DFT results

Task: estimate the DFT-r2SCAN result for the (101) surface of SrMg9Al2 (I41/amd) (ending in half a plane of Al over 2 Mg).
Answer: work function 3.54 eV

Task: estimate the DFT-r2SCAN result for the (10-11) surface of CaCu5-type LaCo5 (P6/mmm) (ending in Co over Co and LaCo2).
Answer: work function 3.89 eV

Q: What does r2SCAN+rVV10 give for the (011) surface of Ba2BiSb2 (Immm) (ending in Sb over Ba)?
A: The work function is 3.27 eV.

Q: What does DFT-r2SCAN give for the GaInBa (010) surface (C2/m, monoclinic) (top layer GaInBa, then GaInBa)?
A: The work function is 3.07 eV.